O-precovered Ru(0001) (0.25 ML, hcp sites, 2×2), reacted HCl (split into Cl (on Ru) and H (on Ru)), coverage 0.99 × 10¹⁴ cm⁻² by r²SCAN on r²SCAN+rVV10 geometries (remark: other products may be lower) => WF after adsorption 5.23 eV
orthorhombic YSi (space group Cmcm, orthorhombic), vacancy-mediated Y self-diffusion jump, hop length 3.84 Å, hop vector (0, 0, -1) in units of the lattice vectors a, b, c by PBEsol + a wind-force scattering model (remark: the same calculation in r2SCAN missed its lab check; its sign is often wrong in transition metals) => K (= Z*_w·ρ, j ∥ jump direction, negative along the electron flow) -247 μΩ·cm
free-standing GeO₂ in the rutile structure (P42/mnm, (100) slab, thickness = 5 cation layers), adsorbate-free by one-shot HSE06 on r²SCAN+rVV10 orbitals and geometries (remark: not checked against measurements; the k-mesh can miss a band edge) => χ (bulk CBM, two-surface average) 5.86 eV
Σ11 (77-1)/(-5-57)[1-10] asymmetric tilt grain boundary in diamond-cubic C by r2SCAN (remark: not checked against measurements) => single-crystal cleavage work parallel to the boundary planes 10.45 J/m²
Si(100)-(2×1):Cl with one Cl per dimer atom, reaction Cl* + PH2(tBu) → PH(tBu)* + HCl (PH2(tBu) = (tert-butyl)phosphine), 10 Pa gas pressure, 1.18 nm² cell by transition-state theory on ωB97M-V//r²SCAN+rVV10 (remark: r2SCAN+rVV10 missed its lab check on sticking probabilities; a higher saddle may lie on the way; the saddle may be that of another motion) => Arrhenius activation energy at 250 °C, relative to the adsorbed state 1.20 eV, decadic logarithm of the rate coefficient in s⁻¹ for reaction out of the adsorbed state at 250 °C -1.2, log10 k_r (reverse reaction, k_r in s⁻¹) at 250 °C 5.3, log10 of the reaction probability per impingement at T = 250 °C -15.0
gas-phase dissociative electron attachment e⁻ + GaMe2(OEt) → GaMe(OEt) + CH3⁻ by PBE0-D3(BJ)//ωB97X-D3(BJ) (remark: not checked against measurements) => thermodynamic threshold energy at 0 K 3.16 eV
orthorhombic YNiC₂ (space group Amm2, orthorhombic), r2SCAN-optimized geometry with lattice parameters a < b < c by r²SCAN + spin-orbit coupling + Boltzmann transport with a constant mean free path (remark: not checked against measurements; the lattice has imaginary phonons at 295 K in one or more functionals) => transverse ordinary magnetoresistance Δρ/ρ_0 (three-axis mean, B × mean free path = 100 T·nm) 0.48 %, transverse ordinary magnetoresistance Δρ/ρ_0 (three-axis mean, B × mean free path = 1000 T·nm) 22 %, three-axis-averaged longitudinal orbital magnetoresistance at Bλ = 100 T·nm 0.19 %, three-axis-averaged longitudinal orbital magnetoresistance at Bλ = 1000 T·nm 11 %
aqueous conversion of [Sc(HO2)3(H2O)3] (distorted dodecahedral, singlet, ligand bound by 3 O and 2 OH, protonated at O and coordinated O ×2) to [Sc(HO2)3(H2O)] (pentagonal bipyramidal, singlet, ligand bound by 3 O and 3 OH, protonated at coordinated O ×3), balanced by liquid water; ligand, in any protonation state: peroxide by LC-ωPBE-D3(BJ)/SMD//B3LYP-D4 with no outer waters (remark: not checked against measurements) => standard ΔG at 25 °C -13.5 kJ mol⁻¹
beta-Si₃N₄, B_Si–P_Si center, charge -1, spin 1/2, about C1 symmetry, nucleus: Si with 4 N at 1.72 to 1.74 Å, 3.15 Å from the atom with the most spin by HSE06 (remark: this charge is never the stable one; the isotropic part lacks core polarization) => smallest-magnitude principal value of the ²⁹Si hyperfine tensor -83.7 MHz, intermediate-magnitude principal value of the ²⁹Si hyperfine tensor -84.1 MHz, silicon-29 hyperfine interaction along the principal axis of strongest coupling -98.5 MHz
porous organosilicate glass (SiCOH) with two methyl groups to three Si (modelled as Si27C18O45H54), one Xe atom, at one cell's bottleneck, centred 2.98 Å from the nearest atom of the undisturbed glass, closest contact Xe to H 3.35 Å by r²SCAN+rVV10 (remark: the glass is a bond-switching model) => hop distance over the barrier 4.6 Å, maximum displacement of any glass atom between the initial and final states of the hop 0.2 Å, saddle-point energy of that single hop relative to its higher-energy endpoint (lower-precision settings) 0.07 eV, energy barrier for that single jump from its lower-energy side at coarser settings 0.08 eV
B2 adsorbed on Ni-terminated δ-Ni₂Si(100) (axes b < a < c) by rev-vdW-DF2 => smallest bond length between B of the adsorbate and Si of the surface 1.96 Å, smallest bond length between B of the adsorbate and Ni of the surface 1.94 Å, adsorbate B–B bond length 1.58 Å
YPt2Si (space group Pnma), r2SCAN structure, axes c < b < a by HSE06 => average Fermi velocity 4.59 ×10⁵ m/s
vacancy of Pb paired with a vacancy of O at the 180° domain wall on (100) in tetragonal PbTiO3, epitaxially strained to SrTiO₃ along a and b, q = 0, defect sites (0, 0, 0) and (-0.5, -0.5, 0) in the nonpolar reference cell, 1 complex per 65 Å² of DW, DW constrained to migrate as a flat plane by r²SCAN+rVV10 (remark: not checked against measurements; the defect partly reverses its neighbours) => domain-wall step barrier through the defect, easier direction 0.090 eV, activation energy of the single wall step that crosses the defect, taken in the harder direction 0.202 eV, ΔE_barrier for the DW to pass the defect, overall, easier direction 0.746 eV, highest overall energy barrier for domain-wall motion past the defect in the harder direction 0.746 eV
InGaZnO4 (space group P2/m), Se on O's site, Ga and Zn ordered in rows, charge +3, spin 1/2, on the O site with 1 Ga and 3 In at a mean 2.15 Å, about C1 symmetry, nucleus: In with 5 O at 2.08 to 2.25 Å and 1 Se at 2.89 Å, 2.89 Å from the atom with the most spin by PBEsol on HSE06 geometries (remark: this charge is never the stable one; the isotropic part lacks core polarization) => indium-115 isotropic HFC constant 46.6 MHz, ¹¹⁵In dipolar hyperfine coupling T (A∥ = A_iso + 2T) 3.47 MHz
short-circuited MoN(0001)/Pca2_1-HfO₂(001)/MoN(0001) heterostructure with each electrode terminated by its N plane, 8 cation planes thick, NiAs-type MoN strained to fit the film, abrupt single-domain model, polarization counted from cubic fluorite, polarity named as it started by r²SCAN+rVV10 (remark: not checked against measurements) => avg. out-of-plane polar cation–anion offset (bulk) 0.29 Å
reaction Ni(dmap)* → Ni(CH3N(CH3)CHCH(CH3)O)* + H* on Si-terminated NiSi2(111), dmap: 1-dimethylamino-2-propoxide by r²SCAN+rVV10//rev-vdW-DF2 (remark: this method puts whole depositions too far uphill) => energy of reaction with all species adsorbed separately 0.39 eV